Simulation summary

GaAlAsSb (space group R3m) / PBE+D3(BJ) / mean atomic volume: 26 Å3/atom
Ruddlesden-Popper distrontium stannate (space group I4/mmm), -1.6% equibiaxial strain in (110) / PET-OMAD-S (machine-learned potential) / mean atomic volume: 14 Å3/atom
W2TaN3 (space group P-6m2), +1% equibiaxial strain in (0001) / DFT (PBE) / strain along the (0001) plane normal: -0.661 %
AlNiF5 (space group C2/m), -0.8% equibiaxial strain in (001) / PBEsol+U / computed band-gap energy: 4.3 eV
AlGe2TaO6 (space group Fm-3m) / DFT-LDA / mean atomic volume: 11 Å3/atom
Mo2CuAl (space group P4/mmm) / DFT (PBE) / ρ: 8.004 g/cm³ / mean nearest-neighbour distance: 2.627 Å / unit cell dimension a: 3.715 Å / cell length c: 4.246 Å / mean distance between the molybdenum site and the 12 closest atoms: 2.756 Å
trigonal diindium trisulfide (space group P-3m1) / PBE0 / computed minimum vertical band gap: 2.621 eV [observed: In2S3 (β, I41/amd): smallest direct gap = 2.03 eV (300 K, optical)]
GaAl3O6 (space group Cm), +0.75% biaxial strain in the (001) plane / DFT (PBEsol) / unit cell dimension a: 12.04 Å / b-axis length: 2.983 Å / cell length c: 5.660 Å / ρ: 4.150 g/cm³ / mean nearest-neighbour distance: 1.804 Å / shortest center-to-vertex distance in the O coordination polyhedron: 1.764 Å